compound, space group, case, theory, remark, result
N2 as a molecular interstitial in an amorphous oxide with cation composition Ga:Zn = 5:1, -, "cavity-adjacent site, molecular η¹-N2 when q = 0, terminal N not metal-coordinated, bound N at r(Zn–N) = 2.44 Å, EC − EF = 0, relative to N2(g)", HSE06, a learned potential made the glass; not checked against measurements; without dispersion; one site in one model, formation energy in charge state 0 2.05 eV
IrAl, No. 221, ruthenium atom occupying an aluminum lattice site, RPBE + defect scattering theory, not checked against measurements; may not be converged with the cell's size; spin-orbit coupling would change it, residual resistivity per atomic percent in the dilute limit 35.9 μΩ cm per at.%
"C2H6/HfSi(210) (Si termination, lattice parameters b < c < a)", -, -, rev-vdW-DF2, this method missed its lab check, "adsorption energy (negative values indicate binding) -0.42 eV; E_f (vs. CH4(g), H2(g)) 0.29 eV"
"O-covered W(110) at a coverage of 28.3 O atoms/nm², starting from the clean surface", -, 0.85 nm² surface cell, r²SCAN+rVV10, "a rebuilt layer, which a real surface needn't reach; from a provisional projection", "ICOHP(O-W), mean for added O bonded to 2 W -6.61 eV; mean oxygen–tungsten bond order (ICOBI) for added oxygen bound to 2 W 0.84"
wurtzite AlN, -, "oxygen atom occupying a nitrogen lattice site adjacent to a hafnium atom occupying an aluminum lattice site, ground-state structure at each charge state q", DD-r²SCAN, not checked against measurements, "minimum principal component of the elastic dipole tensor, charge state -1, Fermi level at the valence band maximum (positive for expansion) 9.6 eV; middle principal elastic dipole moment at charge -1, Fermi level at VBM (sign convention: positive expands the crystal) 22.3 eV; largest elastic dipole eigenvalue at charge -1, Fermi energy at the valence-band maximum (positive if the lattice expands) 22.5 eV"
atomic Br adsorbed on Si-terminated Mo3Si(110), -, -, rev-vdW-DF2, this method missed its lab check, "adsorption energy (negative values indicate binding) -2.94 eV; E_f (vs. HBr(g), H2(g)) -1.26 eV"
process ReO3H(g) + e⁻ → ReO2H(g) + O⁺(g) + 2e⁻, -, -, CCSD(T)//ωB97X-D3(BJ), not checked against measurements; a large triples correction; a ground state's spin is unsure, thermodynamic threshold energy at 0 K 20.23 eV
"amorphous SiO2 with a methylated surface, used as a model of SiOCH, having 2.8 Si-CH3 and 1.4 OH per square nanometer", -, "reaction Ru(cymene)(chd) → Ru(cymene)* + chd (Ru(cymene)(chd) = (1,3-cyclohexadiene)(p-cymene)ruthenium), 1.45 nm² supercell", rev-vdW-DF2//r²SCAN+rVV10, r2SCAN+rVV10 missed its lab check on barriers; a higher saddle may lie on the way; a lower path may exist; one patch of a glass that a learned potential made; the slab may have a lower form, activation energy from the adsorbed state 3.59 eV; transition-state energy relative to the separated reactants 2.80 eV
aqueous cleavage of the Si-O bond of Si(OH)-O at a bridgehead of the cage Si(OSiH2O)3SiH (a cluster model of SiO2) by HF, -, "associative attack at 1 molar etchant, with 3 more water molecules included explicitly", r²SCAN-D4/SMD//B3LYP-D4, this method missed its lab check, Gibbs energy of activation at 25 °C taken as the largest increase from the reactants or any preceding minimum 54.3 kJ/mol; log10 of the reaction rate per bond in 1/s from the Eyring equation at 25 °C with 1 M etchant 3.3
reaction of [Bi(H2O)8]³⁺ with C2H3N3 in water to yield [Bi(C2H3N3)(H2O)7]³⁺ and H2O, -, "ligand, in any protonation state: 1,2,4-triazole", ωB97M-V/SMD//B3LYP-D4 with no outer waters, this method missed its lab check; the method's mean absolute error on like measurements is 8.1 log units, binding constant expressed as log10 K at 25 °C -0.4; ΔrG° at 25 °C 2.3 kJ/mol
Co(CO)(NO)(a) → Co(NO)(a) + CO(a) on the cobalt (0001) surface, -, -, r²SCAN+rVV10//rev-vdW-DF2, this method puts whole depositions too far uphill; a ligand is bound by another atom than usual, reaction energy for separately adsorbed reactants and products 0.19 eV
polar orthorhombic (Pca21) Hf0.5Zr0.5O2 with Tm on 18.8% of the cation sites and compensating vacancies on 4.69% of the O sites, -, "stress-free, one Hf13Zr13Tm6O61 SQS, monodomain, 1 = long axis, 3 = polarization direction with fluorite as the nonpolar reference", LDA, not checked against measurements; the polar phase is strongly distorted, "piezoelectric tensor component d33 -2.5 pm/V; piezoelectric tensor component d31 7.3 pm/V; piezoelectric tensor component d32 -3.3 pm/V; piezoelectric tensor component d15 5.7 pm/V; piezoelectric tensor component d24 14.5 pm/V; thin-film piezoelectric coefficient d33,f along c, substrate-clamped -1.22 pm/V"
an isolated pair of neutral Sn and La atoms, -, lowest electronic state found, scalar-relativistic r²SCAN, -, gap from the lowest to the next electron configuration found with the atoms 1.5 Å apart 0.71 eV; gap from the lowest to the next electron configuration found with the atoms 1.6 Å apart 0.01 eV; gap from the lowest to the next electron configuration found with the atoms 1.8 Å apart 0.22 eV; gap from the lowest to the next electron configuration found with the atoms 2 Å apart 0.45 eV; gap from the lowest to the next electron configuration found with the atoms 2.2 Å apart 0.90 eV; gap from the lowest to the next electron configuration found with the atoms 2.4 Å apart 0.53 eV
ordered Sc0.125Al0.875N, No. 8, "rhenium atom occupying a scandium lattice site, alloy with ordered site occupancies", HSE06, -, "shortest Re–N bond length, q = +1 1.89 Å; off-center displacement of Re (charge state +1) 0.23 Å; shortest Re–N bond length, q = 0 1.97 Å; off-center displacement of Re (charge state 0) 0.37 Å; shortest Re–N bond length, q = -1 2.07 Å; off-center displacement of Re (charge state -1) 0.22 Å"
the gas-phase ion-pair formation e⁻ + Se(NEtMe)(OH) → Se(OH)⁻ + NEtMe⁺ (rearranged) + e⁻, -, -, CCSD(T)//ωB97X-D3(BJ), not checked against measurements, thermodynamic threshold energy at 0 K 5.76 eV
clean (001) face of HfO2 in the monoclinic phase, -, "O atom (in C5H7O2; bonded to C, and to Hf of the surface; accepting an H bond from O) of reacted acetylacetone (enol) (split into C5H7O2 (on Hf) and H (on O)), at a coverage of 0.95/nm²", HSE06 ΔSCF on r²SCAN+rVV10 geometries, "not checked against measurements; the surface is metastable, as it has a lower form; other products may be lower", O 1s CLS w.r.t. the C-bound O site of gas-phase H(acac) 0.84 eV
zinc-blende BP, No. 216, "nitrogen interstitial, defects of charge +1 at 1 × 10²⁰ cm⁻³, no scattering by free electrons or holes", r²SCAN + T-matrix and Boltzmann transport, this method missed its lab check on dopants that give free carriers, mean defect scattering rate of 1.5 THz phonons 0.13 ns⁻¹; mean defect scattering rate of 2 THz phonons 0.44 ns⁻¹; mean defect scattering rate of 3 THz phonons 2.9 ns⁻¹; mean defect scattering rate of 4 THz phonons 15 ns⁻¹; mean defect scattering rate of 6 THz phonons 170 ns⁻¹; mean defect scattering rate of 8 THz phonons 110 ns⁻¹
S adatom defect in free-standing monolayer WSe2 (2H phase), -, -, HSE06, -, favored charge state with the Fermi energy at the gap centre 0.00 e; exclusively stable charge state 0.00 e
"pair of bare Cu(111) and, as its reference, amorphous SiO2 with 4.1 OH/nm²", -, "initial uptake of dichlorobis(cyclopentadienyl)hafnium after the inhibitor aniline (100 Pa; a full layer wherever it stays), precursor pressure at the surface 10 Pa", transition-state theory on rev-vdW-DF2//r²SCAN+rVV10 (no better than guessing on published processes), "this method missed its lab check on sticking probabilities; first steps on ideal surfaces, not a film's selectivity; one patch of a glass that a learned potential made; the limits are for a further step that takes 1 s or no time; the reference surface relaxed to a lower form; the slab has a lower form; this approach missed its lab check on selectivity; uptake on Cu(111) may be too low; uptake on SiO2 may be too low", lower limit of log10 of the uptake-rate ratio Cu(111)/SiO2 at 150 °C -6.3; lower limit of log10 of the uptake-rate ratio Cu(111)/SiO2 at 250 °C -6.2; lower limit of log10 of the uptake-rate ratio Cu(111)/SiO2 at 350 °C -4.9; upper limit of the log10 uptake-rate ratio Cu(111)/SiO2 at 150 °C 0.6; upper limit of the log10 uptake-rate ratio Cu(111)/SiO2 at 250 °C 0.8; upper limit of the log10 uptake-rate ratio Cu(111)/SiO2 at 350 °C 1.0
isolated neutral S–S diatomic system, -, "lowest state found, referenced to the free atoms", scalar-relativistic r²SCAN, not checked against measurements, interaction energy at a separation of 0.45 Å 872.6 eV; interaction energy at a separation of 0.5 Å 646.5 eV; interaction energy at a separation of 0.6 Å 380.6 eV; interaction energy at a separation of 0.7 Å 241.9 eV; interaction energy at a separation of 0.8 Å 161.7 eV; interaction energy at a separation of 0.9 Å 108.0 eV
RuAl(110) + 1.0 Br/nm² (adsorbed on the bare surface), -, "reaction HBr(g) → Br(surface) + 1/2 H2(g), 1.00 nm² surface cell", r²SCAN+rVV10, this method missed its lab check; r2SCAN+rVV10's magnetism here may be an artefact, average ΔE of reaction over the coverage range from zero to the present coverage -1.83 eV
the third transition state in the aqueous cleavage of the Si-Si bond of Si(OH)3-SiH2OH (a cluster model of silicon) by HF2⁻, -, "3 further explicit waters, etchant at 1 mol/L, associative path; at this point: 2 H transfers", ωB97M-V/SMD//B3LYP-D4, -, IAO net charge q(Si) of the central atom 1.96 e; IAO partial charge of the leaving silicon atom 0.41 e
an adlayer of dmpd on Ru(10-11), -, "1.59 nm² cell, dmpd: 2,4-dimethylpentadienyl", r²SCAN+rVV10//rev-vdW-DF2, "not checked against measurements; a forced packing, past saturation", "integral formation energy per adsorbate at 3.2 nm⁻², CH4(g)/H2(g) references 5.73 eV; integral formation energy per adsorbate at 3.8 nm⁻², CH4(g)/H2(g) references 6.44 eV"
wurtzite AlN:Si with 6.25% cation-site substitution and 2.08% of cation sites vacant for charge compensation, -, "unstressed, disorder represented by a single Al44Si3N48 quasirandom cell", r²SCAN+rVV10, not checked against measurements, a lattice parameter 3.095 Å; cell parameter c 4.966 Å
"Mo(110), with half a layer of O in threefold hollows (2×1)", -, "C atom (in C9H17HfN2; bonded to 3 H and N; one of 4 alike) of reacted HfCp(NMe2)3 (split into C9H17HfN2 (on Mo and O) and C2H6N (on Mo)), coverage 0.89 per nm²", r²SCAN ΔSCF on r²SCAN+rVV10 geometries, not checked against measurements; other products may be lower, "C 1s core-level shift (CLS) referenced to C with 3 H and one N as bonded neighbors in the free CpHf(NMe2)3 molecule, corrected by adding the work function of the adsorbate-free surface -0.54 eV; initial-state part of the C 1s shift (relative to C bonded to 3 H and N in gaseous HfCp(NMe2)3, after adding the adsorbate-free surface's work function) 1.33 eV; final-state (screening) part of the C 1s shift (relative to C bonded to 3 H and N in gaseous HfCp(NMe2)3, after adding the adsorbate-free surface's work function) -1.87 eV"
amorphous phase of In-Ga-Zn-O with 3:2:1 cation stoichiometry, -, "In atom (bonded to 5 O at 2.07 to 2.23 Å), quenched sample no. 1, free of defects", LAK on r²SCAN geometries, "such values missed their lab check, which had only other elements; a learned potential made the glass; the sign means little, as η is near 1", indium-115 quadrupolar coupling C_Q 240 MHz
bare W(110) versus methylated amorphous SiO2 (SiOCH model) with 2.8 Si-CH3 per nm² and 1.4 OH per nm², -, "initial uptake of bis(ethylcyclopentadienyl)ruthenium after the inhibitor acetic acid (100 Pa; a layer with a one-molecule gap in each cell wherever it stays, which leaves SiOCH with none), precursor pressure at the surface 10 Pa", transition-state theory on optB88-vdW//r²SCAN+rVV10 (no better than guessing on published processes), "r2SCAN+rVV10 missed its lab check on sticking probabilities; first steps on ideal surfaces, not a film's selectivity; one patch of a glass that a learned potential made; the slab may have a lower form; this approach missed its lab check on selectivity; uptake on SiOCH may be too high; uptake on W(110) is rough", orders of magnitude by which uptake on W(110) is faster than on SiOCH at 250 °C -1.8; orders of magnitude by which uptake on W(110) is faster than on SiOCH at 350 °C -2.4
O-deficient orthorhombic Pca2_1 ZrO2 with uncompensated vacancies on 4.69% of the O sites, -, "stress-free Zr32O61 supercell, uniform ferroelectric switching through the tetragonal phase", r2SCAN, the same calculation in r2SCAN+rVV10 missed its lab check; real films switch at far lower fields, "intrinsic Ec from the steepest slope of the path (forward) 10.9 MV/cm; intrinsic coercive field from the maximum slope of the switching path, backward 11.0 MV/cm"
"Si(100)-(2×1), with one Cl on each dimer atom", -, "etch step Cl2(g) → Cl (held as an anion, near the surface but with no covalent bond to it) + Cl (on the site's own Si and its neighbour Si), with the surface's Si-Si parted (the first reaction of Cl2 near the Si-Si back bond of (*Si)2(*SiCl)SiCl), 1.18 nm² cell", RPBE//r²SCAN+rVV10, not checked against measurements, binding energy of the reactant on the surface before reaction (negative if bound) 0.12 eV; ΔE from the separated reactants to the product 0.79 eV
the Si vacancy on Pd/Si-terminated Fe2P-type Pd2Si(10-10), -, "ideal cut, lowest-energy termination", RPBE + transition-state theory with r²SCAN vibrations, "the same calculation in r2SCAN missed its lab check on pure metals' adatoms; the vibrations may not be converged with the k-points; the crystal distorts easily, so it may depend on the cell; may be far off, as the crystal is nearly unstable", "lg D_defect (D in cm²/s, 300 °C, along [001]) -13.3; log10 of the surface-layer thickness–diffusivity product for mass transport (δD, cm^3 s^-1), 100 °C, along [001], at exact stoichiometry -32.6; log10 of the surface-layer thickness–diffusivity product for mass transport (δD, cm^3 s^-1), 300 °C, along [001], at exact stoichiometry -24.7; log10 of the surface-layer thickness–diffusivity product for mass transport (δD, cm^3 s^-1), 400 °C, along [001], at exact stoichiometry -22.4"
gaseous MoCl3(NCMe)2, -, name: bis(acetonitrile)trichloromolybdenum, ωB97M-V without VV10//ωB97X-D3(BJ), -, total dipole moment 1.02 D
gas-phase dissociation LiH⁺ (in loosely held pieces) → Li⁺ + H, -, -, ωB97M-V//ωB97X-D3(BJ), not checked against measurements, ΔE_diss(0 K) 0.08 eV